Calculated properties

the gas-phase reaction Pt(CO)3(py) → Pt(CO)2(py) + CO (py: pyridine) was studied in PBE0-D3(BJ) (remark: not checked against measurements), where its bond dissociation enthalpy at 298 K equals 72.3 kJ/mol and its reaction entropy change at 298 K, 1 bar equals 143 J/(mol K).